Task: estimate the optPBE-vdW result for sodium hydrogen selenide (space group R3m, no. 160).
Answer: calculated electronic band gap 2.49 eV